First-principles data

## Ru (0001), bare, tetrakis(dimethylamido)hafnium adsorbed on a full inhibitor layer of thiophene (bound by thiophene → C4H4S*; 2.5 per nm²), less one molecule per cell,, lateral cell area 1.57 nm², under 10 Pa of gas
transition-state theory on optB88-vdW//r²SCAN+rVV10 results
remark: not checked against measurements; with estimated vibrations
log10 of the equilibrium fractional coverage by the intact molecule, ignoring reactions (250 °C): -5.6